Calculations on a neutral Se_Sb center (site 2 of 4) in ordered Sb₂Te₂.₅Se₀.₅ (P1, #1) (relative to the pure elements, supercell of 30 atoms) with PBE+D3(BJ) yield an energy of formation of 1.1 eV.